DFT results

| Formula | Symmetry | Case | Theory | Remark | Result |
|---|---|---|---|---|---|
| Mo3Si | Pm-3n | W on Mo's site | DFT (r2SCAN) | not checked against measurements | formation energy above that of the most favorable W site, at the Mo-rich extreme where the formation energy of a native defect falls to zero 0.38 eV; formation energy above that of the most favorable W site, at the Si-rich extreme where the formation energy of a native defect falls to zero 0.00 eV; formation energy relative to the most stable W site, at the midpoint of the chemical potential range 0.00 eV |
| Ni2Al3 | P-3m1 | W on Al's site, the 2d Al site | RPBE | not checked against measurements | formation energy above that of the most favorable W site, at the Ni-rich extreme where the formation energy of a native defect falls to zero 0.77 eV; formation energy above that of the most favorable W site, at the Al-rich extreme where the formation energy of a native defect falls to zero 1.37 eV; formation energy relative to the most stable W site, at the midpoint of the chemical potential range 1.07 eV |
| Mo3Al | #223 | W on the Al site | RPBE | not checked against measurements | formation energy above that of the most favorable W site, at the Mo-rich extreme where the formation energy of a native defect falls to zero 0.00 eV; formation energy above that of the most favorable W site, at the Al-rich extreme where the formation energy of a native defect falls to zero 2.20 eV; formation energy relative to the most stable W site, at the midpoint of the chemical potential range 0.94 eV |
| CuAl | #12 | W on the Cu site, Cu 4i site having Al as its 1NN at 2.38 Å, cell setting with β = 125° | DFT (PBEsol) | not checked against measurements | formation energy above that of the most favorable W site, at the Cu-rich extreme where the formation energy of a native defect falls to zero 0.27 eV; formation energy above that of the most favorable W site, at the Al-rich extreme where the formation energy of a native defect falls to zero 0.27 eV; formation energy relative to the most stable W site, at the midpoint of the chemical potential range 0.27 eV |
| rhodium silicide | #62 | W on the Si site | DFT (PBEsol) | not checked against measurements | formation energy above that of the most favorable W site, at the Rh-rich extreme where the formation energy of a native defect falls to zero 0.00 eV; formation energy above that of the most favorable W site, at the Si-rich extreme where the formation energy of a native defect falls to zero 3.70 eV; formation energy relative to the most stable W site, at the midpoint of the chemical potential range 0.68 eV |
| cobalt monosilicide | #198 | W on the Si site | DFT (PBEsol) | not checked against measurements | formation energy above that of the most favorable W site, at the Co-rich extreme where the formation energy of a native defect falls to zero 0.00 eV; formation energy above that of the most favorable W site, at the Si-rich extreme where the formation energy of a native defect falls to zero 1.60 eV; formation energy relative to the most stable W site, at the midpoint of the chemical potential range 0.00 eV |